[DFT-PBEsol] hafnium titanium nitride Hf4TiN4 (I4/m), (001) surface: work function = 2.9 eV
[DFT (r2SCAN)] hafnium titanium nitride Hf2Ti3N4 (P-3m1), (10-12) surface: work function = 2.8 eV
[DFT (r2SCAN)] TiMoN2 (P63/mmc), (10-12) surface: work function = 3.7 eV
[DFT (r2SCAN)] UZr5C6 (C2/m), (131) surface: work function = 3.3 eV